Calculated properties

## amorphous InGaZnO4 generated with a cooling rate of 3 K/ps, In atom (neighbours O at 2.08, 2.08, 2.15 and 2.20 Å; H at 1.82 Å; nearest metal In at 3.17 Å; 1.82 Å from the defect) at interstitial H (charge -1; as H on metal; nearest metals In at 1.8 Å, Ga at 2.7 Å, Zn at 2.9 Å, Ga at 2.9 Å and In at 2.9 Å)
r²SCAN ΔSCF results
remark: not checked against measurements; a learned potential made the glass; usually not the lowest form at this charge; includes a lasting rearrangement of the glass; without the cell's charged background, about 0.2 eV higher per unit of positive charge
In 3d BE shift vs. mean In BE of the defect-free film: -0.26 eV